Simulation summary

Crystal & Symmetry & System & Functional & d(Cd–Te) of the most stretched bond at mean linear strain ε = 0% [angstrom] & d(Cd–Te) of the most stretched bond at mean linear strain ε = 0.8% [angstrom] & d(Cd–Te) of the most stretched bond at mean linear strain ε = 2% [angstrom] & d(Cd–Te) of the most stretched bond at mean linear strain ε = 4% [angstrom] & d(Cd–Te) of the most stretched bond at mean linear strain ε = 6% [angstrom] & d(Cd–Te) of the most stretched bond at mean linear strain ε = 8% [angstrom] \\
\hline
cadmium telluride (CdTe) & F-43m & under isotropic tensile stress & r²SCAN & 2.838 & 2.860 & 2.895 & 2.951 & 3.008 & 3.065 \\